Simulation summary

Na2Sr(OH)2S·6H2O (P4mm) was studied in r2SCAN+rVV10, where its total magnetic moment per atom equals 0.0 μB per atom.

PtSeBr (C2/m) was studied in HSE06+D3, where its calculated minimum direct band gap equals 1.99 eV, its calculated density equals 8.33 g/cm3 and its decomposition energy (negative if stable) equals 47 meV/atom.

TiV2Si3 (P6_3/mmc) was studied in r²SCAN, where its average volume per atom equals 14 Å3/atom.

KBi2 (Fd-3m) was studied in r²SCAN, where its formation energy equals -0.4 eV atom⁻¹.